First-principles data

- Mg_6 adsorbed on TMS-functionalized α-cristobalite SiO₂(101) (2.4 O-TMS and 2.4 OH groups per nm²), minimum-energy configuration found, non-reacted with the surface: HSE06+D3(BJ)//r2SCAN+rVV10 (remark: the same calculation in r2SCAN+rVV10 missed its lab check; may include a change of the surface itself; an atom lies within the surface; includes a change of depth between the clusters; rests on an intact structure that is metastable against reacting with the surface) energy to split into supported clusters of 4 and 2 atoms 0.68 eV